Computed values

We ran PET-MAD-S 1.6 (machine-learned potential) on Al2YLuO6 (space group R32, No. 155) (+0.5% isotropic strain within the (10-10) plane) (remark: doubtful: the cells may differ in a second way, such as a distortion that only some of them made, so their differences needn't come from the stated change) and found that its energy relative to the unstrained structure is -1.093 meV per atom and its average in-plane normal stress (+ tensile, − compressive) is 0.631 GPa.
We ran SevenNet-0 (machine-learned potential) on InScO3 (space group R32, No. 155) (-1% isotropic strain within the (0001) plane) and found that its energy relative to the unstrained structure is 2.222 meV per atom and its average in-plane normal stress (+ tensile, − compressive) is -2.807 GPa.
When K2GeAs2 (space group Ibam, No. 72) (+1% isotropic strain within the (001) plane) is calculated with MACE-MPA-0 (machine-learned potential), the energy relative to the unstrained structure is 1.107 meV per atom and the average in-plane normal stress (+ tensile, − compressive) is 0.546 GPa.
We ran PET-OMat-S (machine-learned potential) on TiHfNi2O6 (space group R3, No. 146) (+1.6% isotropic strain within the (0001) plane) and found that its energy relative to the unstrained structure is 6.414 meV per atom and its average in-plane normal stress (+ tensile, − compressive) is 5.891 GPa.
When MgSb2O6 (space group P42/mnm, No. 136) (-1.5% isotropic strain within the (001) plane) is calculated with PET-OMat-S+D3(BJ) (machine-learned potential), the energy relative to the unstrained structure is 5.198 meV per atom and the average in-plane normal stress (+ tensile, − compressive) is -4.982 GPa.
We ran Tersoff (force field) on GeSi3 (space group R3m) (+4.5% biaxial strain in the (0001) plane, other dimensions held) and found that its energy relative to the unstrained structure is 54.35 meV per atom and its average in-plane normal stress (+ tensile, − compressive) is 8.506 GPa.
When Al2Ga2Sc3LuO12 (space group R3, No. 146) ([0001] axis strained uniaxially by +2.4%) is calculated with SevenNet-0 (machine-learned potential), the energy relative to the unstrained structure is 3.534 meV per atom and the uniaxial stress σ (positive in tension) is 4.466 GPa.
We ran GGA-PBEsol on TiZr2HfO8 (space group P-42m, No. 111) ([001] axis strained uniaxially by -1.5%) and found that its energy relative to the unstrained structure is 2.703 meV per atom and its uniaxial stress σ (positive in tension) is -5.186 GPa.
We ran MACE-MPA-0 (machine-learned potential) on IrPt3Si4 (space group Pm, No. 6) (-1.5% isotropic strain within the (001) plane) and found that its energy relative to the unstrained structure is 6.526 meV per atom and its average in-plane normal stress (+ tensile, − compressive) is -4.737 GPa.
When FeO (space group Fm-3m, No. 225) ([111] axis strained uniaxially by +4.5%) is calculated with CHGNet 0.3.0 (machine-learned potential), the energy relative to the unstrained structure is 4.412 meV per atom and the uniaxial stress σ (positive in tension) is 3.626 GPa.
When Al6Cu2Rh (space group C2/m, No. 12) ([100] axis strained uniaxially by +1%) is calculated with GGA-PBE, the energy relative to the unstrained structure is 0.644 meV per atom and the uniaxial stress σ (positive in tension) is 1.390 GPa.
When B2 AlCo (+2% biaxial strain in (001), no Poisson relaxation) is calculated with PET-OMat-S (machine-learned potential), the energy relative to the unstrained structure is 10.71 meV per atom and the average in-plane normal stress (+ tensile, − compressive) is 7.061 GPa.